DFT results

Crystal  Space group  Method  net magnetic moment μ [Bohr magnetons per atom]
Ni-Rh compound Ni$_4$Rh  I4/m  r2SCAN  0.8
Be2C  Fm-3m  r2SCAN  0.0